Q: What does PET-OMat-S (machine-learned potential) give for Zr3VN (Cmcm)?
A: The Voigt–Reuss–Hill shear modulus is 51.00 GPa, the isotropic Young's modulus in the Voigt–Reuss–Hill (VRH) scheme is 134.2 GPa, the ν (Hill average) is 0.315, the speed of sound (longitudinal, polycrystalline) is 5.367 km/s, the isotropic aggregate VS is 2.788 km/s and the θD from elastic constants is 360.3 K.

Task: estimate the r2SCAN result for Pd3Cu3Ge2 (R-3m) (4 GPa).
Answer: near-Fermi-level density of states (DOS, window half-width ≈ 0.2 eV) 0.320 states/eV per atom